First-principles data

Crystal & Space group & System & Method & Remark & Result \\
\hline
Cd1 Cu1 & Pnma & - & DFT-PBEsol & doubtful & density of states N(E) averaged over approximately E$_{F}$ ± 0.2 eV 0.281 states/eV per atom \\
C11b Cr2Al & I4/mmm & +1% uniaxial strain along [100] & DFT-r2SCAN & - & density of states N(E) averaged over approximately E$_{F}$ ± 0.2 eV 0.790 states/eV per atom; average electron speed at the Fermi level 2.963 10⁵ m/s; strain energy 1.172 meV atom⁻¹; uniaxial stress σ (positive in tension) 2.967 GPa \\
Co2 Hf1 Si2 & I4/mmm & (100)-plane biaxial strain: -3% & DFT-r2SCAN & - & density of states N(E) averaged over approximately E$_{F}$ ± 0.2 eV 0.466 states/eV per atom; direction-averaged ω$_{p}$ 4.536 eV; product of resistivity and electron mean free path, averaged over directions 12.75 10⁻¹⁶ Ω m²; strain energy 30.24 meV atom⁻¹; mean in-plane stress (negative in compression) -12.92 GPa \\
As1 Au1 Sn1 & P3m1 & - & DFT-HSE06 & - & density of states N(E) averaged over approximately E$_{F}$ ± 0.2 eV 0.418 states/eV per atom \\
LaPtN & P42/mmc & - & WC & - & density of states N(E) averaged over approximately E$_{F}$ ± 0.2 eV 0.506 states/eV per atom \\
Al1 Cu3 & Cmmm & in the unit cell of NiCu$_{3}$ & DFT-HSE06 & - & density of states N(E) averaged over approximately E$_{F}$ ± 0.2 eV 0.209 states/eV per atom; average electron speed at the Fermi level 11.89 10⁵ m/s \\
WRuAl2 & Amm2 & - & rev-vdW-DF2 & - & density of states N(E) averaged over approximately E$_{F}$ ± 0.2 eV 0.739 states/eV per atom \\
SrAg & Pm-3m & on the lattice of SrMg & TM & - & density of states N(E) averaged over approximately E$_{F}$ ± 0.2 eV 0.919 states/eV per atom; average electron speed at the Fermi level 5.429 10⁵ m/s \\
Ag1 Pd1 Zr4 & I422 & - & DFT-HSE06 & - & density of states N(E) averaged over approximately E$_{F}$ ± 0.2 eV 0.773 states/eV per atom; elastic tensor component C$_{11}$ 148.7 GPa; elastic tensor component C$_{12}$ 121.0 GPa; elastic tensor component C$_{13}$ 95.74 GPa; elastic tensor component C$_{33}$ 161.2 GPa; elastic tensor component C$_{44}$ 16.62 GPa \\
TiCuZn & P4mm & on the lattice of TiRhZn & DFT-r2SCAN & - & density of states N(E) averaged over approximately E$_{F}$ ± 0.2 eV 0.644 states/eV per atom; spin polarization P close to the Fermi level 21.97 %; highest spin moment of any atom 0.762 μB; direction-averaged ω$_{p}$ 4.324 eV; in-plane Drude plasma frequency 4.516 eV; ω$_{p}$ ∥ c 3.909 eV \\
Cd3 Zr2 & P4/nmm & - & r2SCAN+SOC & doubtful & density of states N(E) averaged over approximately E$_{F}$ ± 0.2 eV 0.662 states/eV per atom \\
Cr3 Nb1 & Immm & - & WC & - & density of states N(E) averaged over approximately E$_{F}$ ± 0.2 eV 0.611 states/eV per atom; average electron speed at the Fermi level 5.171 10⁵ m/s \\
Hf3S5Te & P3m1 & - & vdW-DF3-opt1 & - & density of states N(E) averaged over approximately E$_{F}$ ± 0.2 eV 0.207 states/eV per atom \\
Mg1 Nb1 Ni2 & P4/mmm & - & DFT-HSE06 & - & density of states N(E) averaged over approximately E$_{F}$ ± 0.2 eV 0.322 states/eV per atom; average electron speed at the Fermi level 5.984 10⁵ m/s \\
Cu1 Sn2 & Pnnm & - & rev-vdW-DF2 & - & density of states N(E) averaged over approximately E$_{F}$ ± 0.2 eV 0.368 states/eV per atom \\
Ga3 Hf1 Ti2 & P$\bar{3}$m1 & - & DFT-r2SCAN & - & density of states N(E) averaged over approximately E$_{F}$ ± 0.2 eV 0.818 states/eV per atom \\